DFT results

Ni3Cu2Al [P-3, No. 147], neutral nickel antisite on the aluminum site, 36-atom cell by DFT (r2SCAN) → N(E) within ~0.4 eV of EF 0.713 states/eV per atom, spin polarisation near the Fermi level -43.23 %, total spin moment per cell 6.121 Bohr magnetons, largest on-site spin moment 0.851 Bohr magnetons
Ca2RhPdSn4 [Amm2, No. 38] by DFT (r2SCAN) → N(E) within ~0.4 eV of EF 0.360 states/eV per atom
HfTiSe3Te [P3m1], Bi substituting for Te, 1 in 4 by r2SCAN+SOC → N(E) within ~0.4 eV of EF 0.396 states/eV per atom
Zr3TaSe8, neutral Zr vacancy (site 2 of 2) in a sheet, 36-atom cell by DFT (r2SCAN) → N(E) within ~0.4 eV of EF 0.303 states/eV per atom